Computed values

With DFT-r2SCAN, we obtain for SrPdAg₄ (space group P6̄m2, hexagonal) an imaginary part of the interband dielectric function at 0.5 eV of 51, an imaginary part of the interband dielectric function at 0.75 eV of 28, an imaginary part of the interband dielectric function at 1 eV of 24, an imaginary part of the interband dielectric function at 1.25 eV of 19, an imaginary part of the interband dielectric function at 1.5 eV of 14 and an imaginary part of the interband dielectric function at 2 eV of 5.3.
With DFT-r2SCAN, we obtain for LaMg₁₁Pt (space group C2/m, monoclinic) a CIE 1976 lightness of 88, an a* of 0.00, a colour coordinate b* of 4 and a C* value in CIELAB color space of 4.